Simulation summary

r²SCAN gives the (110) surface of BaSnO3 (Pm-3m) (cubic perovskite structure, 17.5 Å slab, with a stepped cut in a cell of 5.84 × 8.27 Å, for the O atom 1.24 Å below the outermost atom) (remark: may depend on the slab's thickness) a Bader charge of -1.35 e and a minimum O-Sn distance of 2.075 Å.
r²SCAN gives the (111) surface plane of NbC (niobium(IV) carbide) (Fm$\bar{3}$m) (15.5 Å thick slab, stepped cut, 6.34 × 6.34 Å surface cell, γ = 60°, C atom 0.32 Å below the topmost atom on one of the two faces) (remark: r2SCAN probably overstates the clean faces' magnetism; may depend on the slab's thickness) a q$_{Bader}$ (lower of 2 distinct values) of -0.49 e, a QTAIM charge (higher of the 2 different values it takes) of -0.40 e, a nearest-neighbor C–C bond length, minimum of 2 distinct values of 1.318 Å and a shortest carbon–carbon separation, upper of 2 distinct values of 1.328 Å.